{"formula": "transition state (WCl5 + Si(OOH)(OSiH3)3 → W(OOSi(OSiH3)3)Cl4 + HCl, gas phase)", "case": "doublet path; second reactant: a molecular model of a hydroperoxide; surface modeled: silica", "xc": "ωB97X-D3(BJ)", "r_W–Cl (breaking bond) [Å]": 2.62, "Mayer bond order (MBO) of the W–Cl bond being broken": 0.51, "r_H–O (breaking bond) [Å]": 1.36, "Mayer bond order (MBO) of the H–O bond being broken": 0.26, "W-O distance (forming bond) [Å]": 2.04, "Mayer bond order of the incipient W···O bond": 0.68}
{"formula": "the Al vacancy on Al-terminated P21/m AuAl(001)", "case": "ideal cut, lowest-energy termination, cell with β = 92°", "xc": "PBEsol + transition-state theory with r2SCAN vibrations", "remark": "the same calculation in r2SCAN missed its lab check on pure metals' adatoms; its lowest form is 2 × Al vacancy plus Al on Au's site plus Au on Al's site plus Al adatom; a lower form of the defect may exist; may depend on the cell's size; this ideal face wouldn't be stable in equilibrium", "base-10 logarithm of the defect diffusion coefficient (cm²/s) parallel to [010] at 300 °C": -5.6}
{"formula": "ZrSi2-type hafnium digermanide", "case": "r2SCAN-relaxed structure, c < a < b", "xc": "HSE06", "ballistic conductance per unit area across the (001) plane [×10¹⁵ S/m²]": 0.410, "ballistic conductance per unit area across the (100) plane [×10¹⁵ S/m²]": 0.375, "ballistic conductance per unit area across the (010) plane [×10¹⁵ S/m²]": 0.199, "ballistic conductance per unit area across the (110) plane [×10¹⁵ S/m²]": 0.369, "ballistic conductance per unit area across the (101) plane [×10¹⁵ S/m²]": 0.378, "ballistic conductance per unit area across the (011) plane [×10¹⁵ S/m²]": 0.402}
{"formula": "c-[C(CH2CH2)CHCHCHCH]* + O* → c-[C(CHCH2)CHCHCHCH]* + OH* on Ru(10-11)", "xc": "RPBE//rev-vdW-DF2", "remark": "not checked against measurements", "energy of reaction with all species adsorbed separately [eV]": -0.05}
{"formula": "amorphous oxide with a metal composition of In:Ga:Zn = 1:1:2", "case": "Zn atom (bonded to 4 O; 3.86 Å from the defect) at an O vacancy holding one H (charge +1; as H on metal; the missing O was bonded to 1 In and 2 Zn; nearest metals Zn at 1.8 Å, Zn at 1.9 Å, In at 2.8 Å, Zn at 2.8 Å and Zn at 3.3 Å)", "xc": "HSE06 on r2SCAN geometries", "remark": "such values missed their lab check; a learned potential made the glass", "electric quadrupole interaction constant C_Q(⁶⁷Zn) [MHz]": -22.0}
{"formula": "amorphous Ga-Zn oxide (Ga:Zn = 5:1)", "case": "O atom (bonded to 3 Ga; 2.72 Å from the defect) at an O vacancy (charge 0; the missing O was bonded to 3 Ga; nearest metals Ga at 1.4 Å, Ga at 1.5 Å, Ga at 2.1 Å, Ga at 3.2 Å and Ga at 3.3 Å)", "xc": "r2SCAN", "remark": "such values missed their lab check; a learned potential made the glass", "nuclear quadrupole coupling constant C_Q of ¹⁷O [MHz]": 6.55, "EFG asymmetry parameter η": 0.38}
{"formula": "2H-MoS2 (P63/mmc) with a substitutional P_S density of 7.7×10²⁰ cm⁻³ (2.08% of the S sublattice)", "case": "bulk layered host at its undoped r2SCAN+rVV10 lattice constants, regularly spaced neutral dopants, without spin-orbit effects", "xc": "HSE06 on r2SCAN+rVV10 geometries", "remark": "not checked against measurements", "depth of the Fermi level below the VBM (pristine host, same hole density, compensating jellium) [eV]": 0.426}
{"formula": "the aqueous equilibrium [Cu(H2O)4]⁺ + C3H2O4²⁻ ⇌ [Cu(C3H2O4)(H2O)2]⁻ + 2 H2O", "case": "ligand, in any protonation state: malonate", "xc": "ωB97M-V/SMD//B3LYP-D4 with no outer waters", "remark": "this method missed its lab check; the method's mean absolute error on like measurements is 8.1 log units", "log stability constant (log₁₀ K) at 25 °C": 7.2, "standard Gibbs free energy of reaction at 25 °C [kJ mol⁻¹]": -41.0}
{"formula": "cubic zinc-blende AlN with 41.7% of the cations substituted by Gd", "case": "fully relaxed, single Al28Gd20N48 SQS", "xc": "PBEsol", "remark": "not checked against measurements", "energy relative to the wurtzite phase [meV per formula unit]": 81.6}
{"formula": "gas-phase reaction IrCp(CO)(NMe3) → IrCp(CO) + NMe3", "xc": "ωB97M(2)//PBE0-D3(BJ)", "remark": "not checked against measurements; a ground state's spin is unsure", "bond dissociation energy at 298 K (as an enthalpy) [kJ mol⁻¹]": 188.6}
{"formula": "amorphous InGaZnO4 of low density (4.75 g/cm³)", "case": "In atom (bonded to 4 O; 2.59 Å from the defect) at interstitial H (charge +1; as a hydroxyl; nearest metals In at 2.6 Å, In at 2.6 Å, Zn at 3.7 Å, Zn at 3.7 Å and Zn at 3.8 Å)", "xc": "LAK on r2SCAN geometries", "remark": "such values missed their lab check, which had only other elements; a learned potential made the glass; the sign means little, as η is near 1", "¹¹⁵In quadrupole coupling C_Q (eQV_zz/h) [MHz]": -206}
{"formula": "3C-SiC", "sg": "F-43m", "case": "Cr on C's site, charge +1, 3 unpaired electrons, Cr relaxed off the site, like an interstitial beside a vacancy, no free-carrier scattering, 1e20 defects/cm³", "xc": "HSE06 (partly with r2SCAN force constants) + T-matrix and Boltzmann transport", "remark": "the same calculation in r2SCAN missed its lab check on dopants that give free carriers; the defect's scattering is probably a little low; leaves out scattering by the defect's spin or reorientation", "average inverse relaxation time for phonon-defect scattering at 2 THz (force-constant change ΔK only) [ns⁻¹]": 0.50, "average inverse relaxation time for phonon-defect scattering at 3 THz (force-constant change ΔK only) [ns⁻¹]": 3.6, "average inverse relaxation time for phonon-defect scattering at 4 THz (force-constant change ΔK only) [ns⁻¹]": 23, "average inverse relaxation time for phonon-defect scattering at 6 THz (force-constant change ΔK only) [ns⁻¹]": 120, "average inverse relaxation time for phonon-defect scattering at 8 THz (force-constant change ΔK only) [ns⁻¹]": 200, "average inverse relaxation time for phonon-defect scattering at 12 THz (force-constant change ΔK only) [ns⁻¹]": 150}